crystal	space group	theory	heat of formation [eV/atom]
Hg2SeS	No. 122	r2SCAN+rVV10	-0.21